CCSD(T)//ωB97X-D3(BJ) gives the gas-phase ion-pair formation e⁻ + SiF3(NMe2) → SiF3⁻ + NMe2⁺ (rearranged) + e⁻ (remark: not checked against measurements) a 0 K thermochemical threshold energy of 7.95 eV.
DD-PBE0 on HSE06 geometries gives the Si(Hf)-Sn(Hf) associate in monoclinic hafnium oxide (P2₁/c) (charge +1, spin 1/2, about C1 symmetry, nucleus: Hf with 7 O at 2.04 to 2.21 Å, 2.18 Å from the atom with the most spin) (remark: the isotropic part lacks core polarization) an isotropic hyperfine coupling constant of ¹⁷⁷Hf of -18.4 MHz and a ¹⁷⁷Hf anisotropic hyperfine parameter b (A∥ = a + 2b) of -0.95 MHz.
r2SCAN on r2SCAN+rVV10 geometries gives a C atom (in C6H7N; bonded to 2 C and N) of reacted aniline (bonded to the surface, from which H2S came loose) on zinc-blende ZnS(110), with one H2S for each top Zn, a third of them split into SH and H (coverage 0.82 per nm²) (remark: the surface is metastable, as it has a lower form; other products may be lower) a C Bader charge (ground state) of 0.45 e, a final-state partial charge on C from Bader analysis, including the charge of the core hole of -0.89 e and a ΔN_Bader of the adsorbate (core-hole state minus ground state, overestimates charge transfer) of 0.15.
HSE06 on r2SCAN geometries predicts that an O atom (bonded to 2 In and 1 Ga; 3.46 Å from the defect) at interstitial H (charge +1; as a hydroxyl; nearest metals In at 2.6 Å, Ga at 2.7 Å, In at 2.7 Å, In at 2.8 Å and In at 2.8 Å) in amorphous 3:1:1 indium-gallium-zinc oxide (remark: such values missed their lab check; a learned potential made the glass) has an oxygen-17 quadrupolar coupling C_Q of 5.43 MHz.
r²SCAN gives Sr(Ga) in monoclinic gallium oxide (Ga site with O coordination number 6 and average bond distance 2.00 Å, supercell moment 2 μB for charge +1, 1 μB for charge 0, metastable atomic arrangement for charge 0) (remark: the same atoms are lower as another defect; one charge would lose its carrier to a band; the host also self-traps holes; such energies were too low in their lab check) a vertical photoionization energy for hole emission from charge state +1 of 0.73 eV.
HSE06 on r2SCAN geometries predicts that a Zn atom (bonded to 5 O; 3.89 Å from the defect) at interstitial H (charge -1; as a hydroxyl; nearest metals Ga at 2.4 Å, Ga at 2.4 Å, Zn at 2.6 Å, Ga at 3.2 Å and Ga at 3.3 Å) in amorphous phase of InGaZnO₄ (3 K/ps quench) (remark: such values missed their lab check; a learned potential made the glass; it may ionize in a larger cell; metals trap two of the electrons, and in HSE06 such forms are almost never as stable as charge +1) has a C_Q(⁶⁷Zn) of 18.3 MHz.
rev-vdW-DF2 predicts that the band of the Si-O stretch of O bonded to Hf and Si (mixed with the Hf-O stretch of O bonded to Hf and Si; one mode per cell) at the reacting site after the step O-HfCl3* + H2S → O-HfCl2(SH)* + HCl (earlier: HfCl4 binds at O-H and loses Cl as HCl) on α-cristobalite SiO₂(101) surface with 4.9 single silanol groups per nm² (slab model with a cell area of 1.6 nm²) (remark: not checked against measurements; the product may have lower forms) has an IR intensity per cell with the field normal to the surface of 300 km/mol.
transition-state theory with Eckart tunneling on ωB97M-V//ωB97X-D3(BJ) gives the gas-phase reaction MoOCl4 + SiH3OSiOSiH3 → MoO(SiCl(OSiH3)2)Cl3 (second reactant: a molecular model of a twofold Si, which is a silylene; surface modeled: silica) (remark: not checked against measurements; overstated, as the saddle lies below the reactants) a log10 k_HPL at 100 °C (k in cm³/molecule/s) of -9.6, a log10 k_HPL at 200 °C (k in cm³/molecule/s) of -9.9, a log10 k_HPL at 300 °C (k in cm³/molecule/s) of -10.6 and a log10 k_HPL at 400 °C (k in cm³/molecule/s) of -11.1.
rev-vdW-DF2 gives SiI₂N(C(CH₃)(NCH(CH₃)₂))(CH(CH₃)₂)* decomposition to SiI₂* and iPr-amd* on CoSi₂(110) with Co/Si termination (iPr-amd: N,N'-diisopropylacetamidinate) (remark: not checked against measurements; an adsorbate has partly split) a ΔE_rxn (species adsorbed separately) of -0.41 eV.
LDA on r2SCAN+rVV10 geometries gives a shorted capacitor of polar (Pca21) Hf0.5Zr0.5O2 (001) between Ni(001) electrodes (8 cation planes thick, ordered alloy, fcc Ni strained to fit the film, abrupt single-domain model, polarization counted from cubic fluorite) (remark: not checked against measurements) an out-of-plane internal field E_int in the film (positive if parallel to the polarization) of 2.5 MV/cm.
rev-vdW-DF2 gives an isolated Cu atom adsorbed on graphene at +1.5% biaxial strain (remark: the same calculation in r2SCAN+rVV10 missed its lab check on barriers) an activation energy for adatom hopping along the easiest direction of 0.005 eV.
r2SCAN + Kubo-Greenwood on PBEsol geometries predicts that randomly distributed C interstitials in titanium aluminide (TiAl) (P4/mmm) (concentration of 5.9 per 100 host sites, no thermal vibrations, isotropic average) (remark: not checked against measurements) has a ρ_0 of 46.3 uOhm cm and a ρ_res/c (c = defect concentration) of 7.9 μΩ cm per % of sites.